Computed values

formula; symmetry; system; functional; remark; result
4H-silicon carbide; P63mc; Va_C-Va_Si associate, 4H polytype, charge 0, spin 1, on the hexagonal site of Si and the quasi-cubic site of C, about Cs symmetry, nucleus: Si with 4 C at 1.83 to 1.91 Å, 1.83 Å from the atom with the most spin, mean of 2 alike, the 3rd highest in isotropic coupling's size of 3 such; HSE06; the ground state is unsure; "atomic spin population (Voronoi partitioning) 0.011 electrons; spin-up minus spin-down s occupation in the atom's PAW sphere -0.002 electrons; p contribution to the site's PAW-sphere spin magnetisation -0.004 electrons; d contribution to the site's PAW-sphere spin magnetisation 0.009 electrons"
amorphous SiO2 with 4.1 OH per nm²; -; "reaction O-H* + Ru(EtCp)2 → O-Ru(EtCp)* + EtCpH (Ru(EtCp)2 = bis(ethylcyclopentadienyl)ruthenium) at a full inhibitor layer of hexamethyldisilazane (bound by SiMe3(NHSiMe3) + H* → SiC3H9* + SiC3H11N; 2.8 per nm²), less one molecule per cell,, 1.45 nm² cell"; optB88-vdW//r2SCAN+rVV10; "not checked against measurements; one patch of a glass that a learned potential made; the slab has a lower form"; "apparent barrier (transition state vs. separated reactants) 1.20 eV; E_TS − E_IS, with the adsorbed state as initial state (IS) 2.20 eV; final-state energy with products adsorbed, relative to reactants at infinite separation 0.39 eV; ΔE, separated reactants → separated products 1.69 eV"
tetragonal Al3Zr (zirconium trialuminide); I4/mmm; Al–vacancy pair on the Zr sublattice, Strukturbericht D0_23; r2SCAN + transition-state theory with r2SCAN vibrations; "this method missed its lab check on diffusion in compounds; a lower path may exist"; log10 D_defect (cm²/s) at 300 °C, in-plane (⊥ c) -31.4
m-zirconium oxide; -; Cl_O-F_O associate, ground-state configuration in each charge state; HSE06; not checked against measurements; "defect relaxation volume in charge state +1 at E_F = E_VBM 5.9 Å³; charge-state +1 relaxation volume, Fermi level pinned to the conduction band edge 5.3 Å³"
ScBe5; P6/mmm; r2SCAN structure; PBEsol + Boltzmann transport with a constant mean free path; the same calculation in r2SCAN missed its lab check; "apparent carrier concentration from the magnitude of the mean Hall coefficient at 295 K 4.08 ×10²² cm⁻³; ratio of Hall mobility to mean free path (in nm) at 295 K 1.30 cm² V⁻¹ s⁻¹"
CH3C(C)CCH3* + O* → CH3C(C)CCH2* + OH* on Ru(0001); -; -; RPBE//rev-vdW-DF2; -; activation barrier with respect to the separately adsorbed reactants 1.45 eV
β-Si3N4(0001) (OH: 6.0 nm⁻², NH: 6.0 nm⁻²); -; "etch step (*N)SiF3 + H2O(g) → *NH + SiF3(OH)(g) (H2O breaking the last Si-N back bond; once the site has reacted with 2 HF), cell area 1.50 nm²"; HSE06-D3(BJ)//r2SCAN+rVV10 with a CCSD(T) cluster correction; "not checked against measurements; the surface is metastable, as it has a lower form"; "E_ads of the reactant (negative if bound) -0.55 eV; E(separated products) − E(separated reactants) -0.36 eV; ΔE_rxn from isolated reactants to adsorbed products (before desorption) -1.09 eV; desorption energy E_des of the volatile product 0.73 eV"
the aqueous cleavage of the Al-N bond of Al(OH)2(H2O)-NHAl(OH)2(H2O) (a cluster model of AlN) by HF2⁻; -; 3 further explicit waters, etchant at 1 mol/L, a path on which the metal first binds the new group; ωB97M-V/SMD//B3LYP-D4; "this method missed its lab check; includes the metal's uptake of water; the metal may hold too few waters; forms with a further bridge, which can be much lower, were left out"; "electronic energy of the reactant complex relative to the isolated reactants -82.8 kJ/mol; electronic energy change from the separated reactants to the first transition state (forming the Al-F bond) -67.0 kJ/mol; electronic energy change from the separated reactants to the first intermediate (metal bearing a new group other than water, bond still intact) -112.8 kJ/mol; electronic energy of TS2 (Al–F bond formation) relative to separated reactants -83.5 kJ/mol; relative electronic energy of intermediate 2 with the bond uncleaved and a new ligand other than water at the metal center (separated reactants = 0) -159.6 kJ/mol; electronic energy of the third transition state (Al–N bond breaking) with respect to the separated reactants -103.7 kJ/mol"
Ce-substituted Pca2₁ Hf0.5Zr0.5O2, 6.25% of cation sites; -; (111) film, equibiaxial strain -2%, one SQS realization, cell contents Hf15Zr15Ce2O64; r2SCAN+rVV10; -; "mean Bader net atomic charge on cerium 2.41 e; mean Bader net atomic charge on hafnium 2.73 e; mean Bader net atomic charge on zirconium 2.69 e; mean Bader net atomic charge on oxygen -1.34 e"
gaseous methylamine (MeNH2); -; C atom (bonded to 3 H and N), one molecule in free space; PBEsol ΔSCF on r2SCAN+rVV10 geometries; -; "E_B(C 1s) (E_vac = 0, calibrated to one experimental line) 291.61 eV; C 1s chemical shift referenced to the carbon atom bonded to 4 H in the free CH4 molecule 0.77 eV"
TS for the homogeneous vapor-phase exchange of ligands that converts SiBr4 and SiH3N(CH3)2 into SiBr3N(CH3)2 and SiH3Br; -; reaction path with spin multiplicity 1; ωB97X-D3(BJ); -; "imaginary-mode wavenumber (magnitude) 210 cm-1; Hirshfeld partial charge summed over the first reactant's atoms -0.14 e"
initially bare Al(111), after adsorbing 1.2 Br per nm²; -; 0.83 nm² cell; rev-vdW-DF2//r2SCAN+rVV10; r2SCAN+rVV10 missed its lab check on level shifts; "WF 4.85 eV; work function shift with respect to the unmodified surface 0.61 eV"
CH2NH(ads) on the mixed Ni–Si termination of NiSi(010) (unit cell edges b < a < c); -; -; rev-vdW-DF2; -; "minimum bond length from adsorbed-species carbon to surface silicon 1.93 Å; minimum bond length from adsorbed-species nitrogen to surface silicon 1.79 Å; minimum bond length from adsorbed-species nitrogen to surface nickel 2.17 Å; carbon–hydrogen bond length in the adsorbate 1.10 Å; carbon–nitrogen bond length in the adsorbate 1.47 Å; nitrogen–hydrogen bond length in the adsorbate 1.02 Å"
In-Ga-Zn oxide (amorphous, 5:1:6 metal atomic ratio); -; "O atom (neighbours Ga at 1.82 Å (which has 4 O), Zn at 1.87 Å (4 O), Zn at 1.95 Å (5 O); 2.42 Å from the defect) at interstitial H (charge 0; as H on metal; nearest metals Zn at 1.6 Å, Zn at 1.8 Å, Zn at 2.4 Å, Zn at 3.2 Å and Zn at 3.3 Å)"; LAK on r2SCAN geometries; "a learned potential made the glass; the structure isn't a minimum in HSE06; this form is never the stable one in HSE06"; "isotropic ¹⁷O hyperfine constant a_iso -33.4 MHz; smallest-magnitude ¹⁷O A-tensor principal component -12.0 MHz; oxygen-17 principal hyperfine parameter A of intermediate magnitude -12.5 MHz; ¹⁷O hyperfine coupling A_zz (largest-magnitude principal value) -75.6 MHz"
ferroelectric orthorhombic (Pca2_1) Hf0.5Zr0.5O2(111) sandwiched between short-circuited Cr(111) electrodes; -; film: 6 cation layers, ordered alloy, single domain, electrodes: BCC Cr strained to film, interfaces: abrupt, polarization reference: cubic fluorite; RPBE on r2SCAN+rVV10 geometries; "the same calculation in HSE06 missed its lab check; the electrode is strained by up to 6.0%; sensitive to spin"; "electron barrier Φ_e at the interface with negative bound polarization charge 0.94 eV; electron barrier Φ_e at the interface with positive bound polarization charge 1.32 eV; E_F − E_V at the interface that the polarisation points away from 3.21 eV; p-type Schottky barrier with polarisation pointing towards the interface 2.83 eV"
gaseous TiCp2Cl⁻; -; triplet, anion of: chlorobis(cyclopentadienyl)titanium; ωB97X-D3(BJ); -; "charge on the Ti atom from Hirshfeld population analysis (HPA) 0.17 e; Hirshfeld charge of each Cp ring -0.37 e; charge on the Cl atom from Hirshfeld population analysis (HPA) -0.43 e; unpaired spin population on titanium from Hirshfeld analysis 1.59; Hirshfeld spin population on each cyclopentadienyl ligand 0.18; unpaired spin population on chlorine from Hirshfeld analysis 0.05"
gaseous Se(vinyl)⁺; -; singlet, rearranged, cation of: vinylselenium; r2SCAN-D4//ωB97X-D3(BJ); a ground state's spin is unsure; ΔE(singlet → triplet) excluding zero-point energy 0.10 eV
In-Ga-Zn oxide (amorphous, 1:3:6 metal atomic ratio); -; "H atom (neighbours Zn at 1.82 Å (which has 3 O), Ga at 1.85 Å (4 O), In at 2.05 Å (5 O); nearest O at 2.44 and 2.51 Å) at an O vacancy holding one H (charge 0; as H on metal; the missing O was bonded to 1 In, 1 Ga and 2 Zn; nearest metals Zn at 1.7 Å, Zn at 1.9 Å, Ga at 2.2 Å, In at 2.3 Å and Zn at 2.8 Å)"; HSE06 on r2SCAN geometries; "not checked against measurements; a learned potential made the glass; it may ionize in a larger cell; this form is never the stable one in HSE06"; "A_iso(¹H) 101 MHz; smallest-magnitude principal value of the ¹H hyperfine tensor 91.0 MHz; ¹H A-tensor principal value (middle by absolute value) 95.0 MHz; principal ¹H hyperfine coupling constant of greatest magnitude 115 MHz"
W native oxide, modeled as a-WO3 with 4.1 OH/nm²; -; reaction RuO4 → RuO4 (which only trades O with the surface, and is left with no bond to it), surface cell area 1.46 nm²; optB88-vdW//r2SCAN+rVV10; "r2SCAN+rVV10 missed its lab check on barriers; one patch of a glass that a learned potential made; the saddle covers only part of the step; the saddle may be that of another motion"; "E_TS − E_IS, with the adsorbed state as initial state (IS) 1.17 eV; apparent barrier (transition state vs. separated reactants) 0.48 eV"
CH adsorbate on γ-phase TiAl(110) with Al termination; -; -; rev-vdW-DF2; -; "sum of net atomic Bader charges over the adsorbate -1.84 e; Δφ on adsorption at 1.37 nm² per adsorbate -0.11 eV; highest harmonic wavenumber of the adsorbate 2930 cm-1"
bare (110) face of molybdenum; -; "Mo(CO)6 adsorbed on a full inhibitor layer of C6H6 (bound by C6H6 → C6H5* + ½ H2; 2.6 per nm²), 1.54 nm² surface unit cell, gas-phase pressure of 10 Pa"; transition-state theory on rev-vdW-DF2//r2SCAN+rVV10; "not checked against measurements; it binds more strongly between the inhibitors; with estimated vibrations"; log10(θ) at adsorption-desorption equilibrium for the intact molecule, 250 °C, reactions ignored -9.1
monoclinic InGaZnO4 (IGZO); P2/m; Sn_Ga-Va_O associate, net charge +1, row-wise ordering of Ga and Zn, O lattice site surrounded by 2 Ga (d = 1.88–2.15 Å) and 2 Zn (d = 1.97 Å); r2SCAN; -; "O Bader charge averaged over 2 atoms located 3.2 Å from the center of the defect -1.28 e; O Bader charge averaged over 2 atoms located 3.4 Å from the center of the defect -1.30 e; Ga Bader charge averaged over 2 atoms located 3.5 Å from the center of the defect 1.92 e; O Bader charge (one atom, 4.5 Å from the defect center) -1.30 e"
a 2-atom Ru cluster on TiN(111), with a full layer of O in the places of the next N; -; lowest flat-lying form; r2SCAN+rVV10; "its magnetic state differs between methods; an idealized termination"; "minimum Ru–Ru distance within the cluster 2.21 Å; nearest-neighbor distance to a surface O atom 2.07 Å; Bader net charge on the supported cluster (positive = electron-deficient) 1.08 e; net Hirshfeld spin moment of the cluster 4.3 μB; adhesion energy relative to the free cluster frozen in its supported geometry (positive = bound) 2.65 eV"
In-Ga-Zn oxide (amorphous, 2:1:1 metal atomic ratio); -; "In atom (bonded to 5 O; 3.70 Å from the defect) at an O vacancy holding two H (charge 0; as two H on metals; the missing O was bonded to 1 In, 1 Ga and 2 Zn; nearest metals In at 1.9 Å, Ga at 2.0 Å, Zn at 2.1 Å, Zn at 2.2 Å and Zn at 3.6 Å)"; r2SCAN; "such values missed their lab check, which had only other elements; a learned potential made the glass"; "¹¹⁵In NQCC (C_Q) -252 MHz; asymmetry parameter η of the electric field gradient tensor 0.71"